Crystal  Symmetry  System  Theory  Remark  Result
potassium trifluorostannate(II) (KSnF3)  P2_1/m  -  HSE06+BSE  -  Eb^exc of the direct-exciton ground state 1.276 eV; lowest bright exciton energy 3.365 eV; refractive index at 589 nm including excitonic effects 1.954
MgCdZn2S4  P3m1  -  B3PW91  -  calculated band gap 3.1 eV
ThCr2Si2-type SrRh2As2  -  uniaxial [001] strain of +3.6%, laterally clamped  OFR2  -  D(E) averaged from about 0.2 eV below to about 0.2 eV above EF 0.602 states/eV per atom; E(ε) − E(0) 5.937 meV atom⁻¹; σ_uniaxial (tensile > 0) 3.118 GPa
CaLa2Cu  R-3m  -  PET-OMat-S (machine-learned potential)  -  incompressibility 23 GPa
ZnHfSb  P4/nmm  -  r²SCAN+SOC  -  calculated band gap 0.0 eV
silver(I) selenide (Ag2Se)  P-3m1  -  HSE03  -  D(E) averaged from about 0.2 eV below to about 0.2 eV above EF 0.078 states/eV per atom
SnSi5  Cmc2_1  -  LDA  -  transverse elastic wave velocity in the polycrystal 3.503 km s⁻¹; Debye temperature from elastic wave velocities 407.7 K
CoAg2Cu  P4/mmm  -  HSE12s  doubtful  volume 16 Å³/atom
SnSc4Te7  P-3m1  -  r²SCAN+rVV10  -  CBM effective mass 0.73 m_0
VMoNbS6  Cm  +2% biaxial strain in the (001) plane  rVV10  -  D(E) averaged from about 0.2 eV below to about 0.2 eV above EF 0.518 states/eV per atom; E(ε) − E(0) 10.29 meV atom⁻¹; ⟨σ∥⟩ (tension positive) 4.056 GPa
Mg2GeSn  I4/mmm  -  SCAN+rVV10  -  D(E) averaged from about 0.2 eV below to about 0.2 eV above EF 0.389 states/eV per atom; Fermi-surface average of vF 12.25 10⁵ m/s
MgHfPt4Zn2  P4/mmm  -  r²SCAN+SOC  -  D(E) averaged from about 0.2 eV below to about 0.2 eV above EF 0.288 states/eV per atom